DFT results

Formula & Case & Functional & Remark & Arrhenius activation energy of the reaction from the adsorbed state (250 °C) [eV] & Log10 of the rate constant of the reaction from the adsorbed state in s⁻¹ (250 °C) & Log10 of the reverse rate constant in s⁻¹ (250 °C) & Arrhenius activation energy of desorption of the gaseous product (250 °C) [eV] & Log10 of the rate constant of desorption of the gaseous product in s⁻¹ (250 °C) & Log10 of the reaction probability per collision (250 °C) \\
\hline
bare amorphous HfO2 & reaction Ru(tmm)(CO)3 → Ru(tmm)(CO)2* + CO (Ru(tmm)(CO)3 = tricarbonyl(trimethylenemethane)ruthenium) at a full inhibitor layer of (dimethylamino)trimethylsilane (bound by SiMe3(NMe2) → SiC3H9* + C2H6N*; 0.8 per nm²), 1.19 nm² cell, gas at 10 Pa & transition-state theory on optB88-vdW//r²SCAN+rVV10 & not checked against measurements; one patch of a glass that a learned potential made; with estimated vibrations & 1.71 & -3.4 & 8.6 & 0.25 & 12.6 & -10.2 \\